Calculated properties

compound  symmetry  system  functional  remark  result
GaS  C2/m, no. 12  -  r2SCAN+rVV10  -  E_exf 15.0 meV Å⁻²; energy per atom required to isolate a layer from the bulk 48 meV atom⁻¹; monolayer ionization potential 6.22 eV; monolayer electron affinity χ 3.36 eV
GaAl7N8  Cm, no. 8  (021) face, outermost layer GaAl3N4, subsurface Al4N4, from the bulk band edges  DFT-HSE06  -  ionisation energy 6.61 eV
MgHf5N6  C2/m, no. 12  (10-1) face, outermost layer MgHf5N6, subsurface MgHf5N6  DFT-r2SCAN  -  outward relaxation of surface N atoms relative to the slab center 0.02 Å; outward relaxation of surface Hf atoms relative to the slab center -0.11 Å; outward relaxation of surface Mg atoms relative to the slab center 0.00 Å
Ag2HgSnTe3S  Cm, no. 8  iron dopant on a tin site, under the most favorable growth conditions for the defect  r2SCAN+rVV10 with HSE06 band edges  further charges may be stable  formation energy at the VBM for charge state 0 1.35 eV; formation energy at the VBM for charge state -1 1.35 eV; formation energy at the VBM for charge state -2 2.23 eV
bixbyite In2O3  Ia-3  C on O's site next to F on O's site  DFT-HSE06  C_O–F_O(+7) may not be converged; C_O(+6) may not be converged  E_bind for C_O⁶⁺ + F_O⁺ -> (C_O-F_O)⁷⁺ (positive = bound) -1.83 eV
HfZrO4  Pc, no. 7  scandium dopant on a hafnium site adjacent to a scandium dopant on a hafnium site, ordered alloy  DFT-HSE06  the host may rearrange around Sc_Hf–Sc_Hf(+1); shallow levels aren't counted  highest stable charge state 1 e
MgPdPt2O6  Cmmm, no. 65  nitrogen dopant on an oxygen site, Wyckoff position 8p at (0.21, 0.37, 0)  r2SCAN with HSE06 band edges  -  0–0 transition energy for hole capture starting from charge state -1 1.18 eV; Franck–Condon shift for hole capture at charge -1 0.57 eV; mean energy of the phonons coupled to hole capture by a centre of charge -1 38 meV; lower bound on the Huang–Rhys factor S for hole capture in charge state -1 15.2; classical hole capture barrier from the configuration coordinate diagram (initial charge -1) 0.16 eV; peak emission energy Eem for hole capture at charge -1 (if radiative) 0.61 eV
HgCd2S3  Cmc2_1, no. 36  cadmium monovacancy, under the most favorable growth conditions for the defect  r2SCAN+rVV10 with HSE06 band edges  -  defect formation enthalpy with the Fermi energy at midgap 2.05 eV
Dy2O3  Ia-3  Mg on Dy's site, site 8a at 0 0 0  r2SCAN with HSE06 band edges  further charges may be stable; 4f levels left out  ε(0/-) − Ev 1.15 eV; Ec − ε(0/-) 4.33 eV
DyFeO3  Pnma  (121) surface, ending in O over 2 O, O and O, from the bulk band edges  DFT-HSE06  4f levels left out  electron affinity (EA) 3.53 eV
La3Au3Bi4  I-43d, no. 220  (100) face, outermost layer half a layer of La2Au2, subsurface 2 Bi  r2SCAN+rVV10  -  workfunction 3.96 eV
V0.033Be0.967Te  F-43m, no. 216  random alloy  DFT-r2SCAN  -  ΔE_mix 11.7 meV atom⁻¹; Ω (regular solution model) 0.725 eV per shared site; net spin moment ms 0.05 Bohr magnetons per atom; calculated density 5.00 g cm⁻³; V/V_Vegard − 1 0.2 %